DFT results

Q: What does DFT (r2SCAN) give for Au8In (space group I4/mmm) (uniaxial [110] strain of -1.5%)?
A: The mean atomic volume is 17.9 Å³/atom.

Q: What does DFT (LDA) give for CsCd4Bi3 (space group P4/mmm)?
A: The reflectance R at λ = 589 nm is 52.68 %, the n(589 nm) is 3.598, the absorption index k at 589 nm is 3.045, the n(193 nm) is 0.527 and the absorption index k at 193 nm is 1.543.

Task: estimate the rVV10 result for CsRbCu2F6 (space group I422) (remark: doubtful: it includes the strain energy of another functional's geometry).
Answer: ΔHf -2.23 eV/atom

Task: estimate the DFT (r2SCAN) result for H4PbAsCl3 (space group R3).
Answer: mean atomic volume 20.4 Å³/atom